formula	space group	system	observed	functional	remark	result
HfZrWC3	P63mc	-	-	DFT (r2SCAN)	-	B0 289 GPa
bismuth magnesium vanadium oxide (BiMg2VO6)	Pnma, No. 62	-	-	hybrid DFT (HSE06)	-	calculated smallest valence-to-conduction band separation at the same k-point 4.61 eV; calculated band gap including spin-orbit coupling 4.31 eV
intermetallic WPt2	Cmcm, No. 63	(100) face	-	DFT (r2SCAN)	-	surface energy 2.62 J/m2
Al2Ti3Se8Br2	R-3m	-	-	r2SCAN+rVV10	-	E_exf 11.0 meV Å⁻²; exfoliation energy per unit area without the van der Waals term 2.4 meV Å⁻²
HgMoTe2	P63/mmc	-	-	G0W0 with spin-orbit coupling	-	calculated bandgap 0.97 eV
aluminum nitride (AlN)	Pbca, No. 61	-	AlN (wurtzite, P63mc): formation enthalpy -318.4 kJ/mol (300 K)	DFT (r2SCAN)	-	enthalpy of formation -1.59 eV/atom
Zn11VO12	R3	-	-	DFT (r2SCAN)	the magnetic order is undecided	net magnetic moment μ 0.09 μB/atom
ordered Ba0.5Sr0.5H2	P4/mmm, No. 123	-	-	DFT (r2SCAN)	-	net magnetic moment μ 0.00 μB/atom
holmium zinc silicide (Ho2Zn6Si3)	P-62m, No. 189	-	-	DFT (r2SCAN)	-	rigidity modulus 62 GPa; Young's modulus 154 GPa
intermetallic Ca4Ga	Pbcm, No. 57	point defect N(i)	-	DFT (r2SCAN)	in a cell of 20 atoms	binding energy of an extra nitrogen atom to the host lattice 2.63 eV; ΔV on adding one N atom -20.2 Å3
bismuth gallium oxide (BiGaO3)	I4/m, No. 87	-	-	hybrid DFT (HSE06)	-	calculated bandgap 3.11 eV
rhenium cobalt nitride (Re5CoN2)	Pmm2, No. 25	-	-	DFT (r2SCAN)	-	volume 11.8 Å^3/atom